Computed values

According to LAK, CSi₂ (space group P3m1) has a density of states within about 0.2 eV of the Fermi energy of 0.121 states/eV per atom.
According to PBE+D3(BJ), WVS₃Se (space group P3m1) (+1.6% biaxial strain in the (0001) plane) has a density of states within about 0.2 eV of the Fermi energy of 0.245 states/eV per atom, a spin polarisation in the vicinity of the Fermi level of -41.67 %, a largest local magnetic moment (spin contribution) of 0.681 μB, a strain energy per atom of 6.915 meV/atom and a mean in-plane stress (negative in compression) of 3.805 GPa.
According to r2SCAN, RuO2 (space group P42/mnm) has a density of states within about 0.2 eV of the Fermi energy of 0.489 states/eV per atom.
According to rev-vdW-DF2, PbSi₃C₂Ge₂ (space group P3m1) has a density of states within about 0.2 eV of the Fermi energy of 0.169 states/eV per atom.
According to r2SCAN+rVV10, Pb₂Si₃CGe₄ (space group R3m) (at 4.5 GPa) has a density of states within about 0.2 eV of the Fermi energy of 0.217 states/eV per atom.
At the r2SCAN+rVV10 level, orthorhombic PdGe (-0.75% uniaxial strain along [001]) (remark: doubtful: the k-mesh, or the interpolation on it, may be too coarse) shows a density of states within about 0.2 eV of the Fermi energy of 0.234 states/eV per atom.
According to PW91, PdAu₂In₃ (space group P3m1) (remark: doubtful) has a density of states within about 0.2 eV of the Fermi energy of 0.315 states/eV per atom.
At the PBEsol level, RbInPdO₃ (space group Imm2) (remark: doubtful) shows a density of states within about 0.2 eV of the Fermi energy of 0.209 states/eV per atom.
According to rev-vdW-DF2, δ-WN (space group P-6m2) has a density of states within about 0.2 eV of the Fermi energy of 0.519 states/eV per atom and a mean magnitude of the group velocity on the Fermi surface of 7.027 10⁵ m/s.
At the r2SCAN level, IrNiSi₄ (space group R3̄m) shows a density of states within about 0.2 eV of the Fermi energy of 0.184 states/eV per atom.
According to MS2, TiTaNbC₃ (space group I4mm) (+1.6% biaxial strain in the (001) plane) has a density of states within about 0.2 eV of the Fermi energy of 0.328 states/eV per atom.
At the PBE level, CoCuInAl (space group P4mm) shows a density of states within about 0.2 eV of the Fermi energy of 0.331 states/eV per atom, a mean magnitude of the group velocity on the Fermi surface of 6.220 10⁵ m/s, a spin polarisation in the vicinity of the Fermi level of -0.73 % and a largest local magnetic moment (spin contribution) of 0.626 μB.
At the PBEsol level, HfTaWC (space group P-6m2) shows a density of states within about 0.2 eV of the Fermi energy of 0.868 states/eV per atom.
According to r2SCAN, ScMg₂TaS₆ (space group Fm3̄m) has a density of states within about 0.2 eV of the Fermi energy of 0.212 states/eV per atom.
According to SCAN, PdPtGeSi (space group P4mm) has a density of states within about 0.2 eV of the Fermi energy of 0.168 states/eV per atom and a mean magnitude of the group velocity on the Fermi surface of 8.509 10⁵ m/s.
According to PBE, Ti₃MoRuCo (space group P4mm) (-1% biaxial strain in the (001) plane) has a density of states within about 0.2 eV of the Fermi energy of 0.754 states/eV per atom, a spin polarisation in the vicinity of the Fermi level of -7.21 %, a largest local magnetic moment (spin contribution) of 0.505 μB, a strain energy per atom of 3.733 meV/atom and a mean in-plane stress (negative in compression) of -3.786 GPa.
According to WC, BiO₂ (space group P4₂/mnm) has a density of states within about 0.2 eV of the Fermi energy of 0.382 states/eV per atom.
At the PBEsol level, ThGe₂ (space group I4₁/amd) shows a density of states within about 0.2 eV of the Fermi energy of 0.578 states/eV per atom.
According to rSCAN, VN (space group P6₃/mmc) (-1% biaxial strain in the (0001) plane) has a density of states within about 0.2 eV of the Fermi energy of 0.431 states/eV per atom and a mean magnitude of the group velocity on the Fermi surface of 2.806 10⁵ m/s.
At the PBEsol level, Ga₂InPSb₂ (space group P3m1) shows a density of states within about 0.2 eV of the Fermi energy of 0.105 states/eV per atom.
At the PBEsol level, Ga₃NPAs (space group P3m1) (on the lattice of Al3NPAs) shows a density of states within about 0.2 eV of the Fermi energy of 0.088 states/eV per atom.
According to r2SCAN, B₄NPSb₂ (space group R3m) (at 1 GPa) has a density of states within about 0.2 eV of the Fermi energy of 0.053 states/eV per atom.
According to PBEsol, TiNbN2 (space group Pmm2) (on the lattice of TiWN2) has a density of states within about 0.2 eV of the Fermi energy of 0.567 states/eV per atom, a mean magnitude of the group velocity on the Fermi surface of 3.059 10⁵ m/s, a G_Hill of 205.4 GPa, a Young's modulus (Voigt–Reuss–Hill average) of 515.7 GPa, a polycrystalline Poisson's ratio ν (Hill average) of 0.256 and a speed of sound (longitudinal, polycrystalline) of 9.307 km s⁻¹.
According to LDA, TaWSe2Te2 (space group P-6m2) (+1.5% biaxial strain in the (0001) plane) has a density of states within about 0.2 eV of the Fermi energy of 0.792 states/eV per atom.